Calculated properties

| compound | space group | functional | magnetic moment per atom [μB/atom] |
|---|---|---|---|
| gadolinium yttrium nitride GdY₂N₃ | P-3m1, trigonal | MS2 | 1.17 |